compound	space group	case	functional	vacuum work function [eV]
monoclinic Mg$_2$PdAu$_6$	C2/m	(0 1 0) face, 5.9 Å thick film	PBEsol	4.67
trigonal Mn$_2$Rh$_3$Sb	P$\bar{3}$m1	(10$\bar{1}$0) face, 3.8 Å thick film	PBEsol	4.38
orthorhombic Ti$_3$Ru	Immm	(0 1 0) face, 6.7 Å thick film	LDA	4.70
ScPt2Si2	P4/nmm	(100) surface, 9.7 Å film	r²SCAN	4.55
Ca2PdCuAl4	Amm2	(010) surface, 8.3 Å film	r²SCAN	3.84
PtSnSe	-	slab model of the (100) surface, roughly 9 Å in thickness, outermost Sn sites occupied by Pb	r²SCAN	4.61
Pd$_2$AgCu$_3$	-	slab model of the (101) surface, roughly 8 Å in thickness, corresponding to a {310} face of the cubic parent	r²SCAN	4.46
tetragonal HfNbTi$_3$C$_5$	I4mm	(1 1 0) face, 4.4 Å thick film	HSE12s	3.39